Compound, Symmetry, Functional, Density of states within about 0.4 eV of the Fermi energy [states/eV per atom]
ordered Sn0.5Si3Ge2.5C, P1, r2SCAN+rVV10, 0.084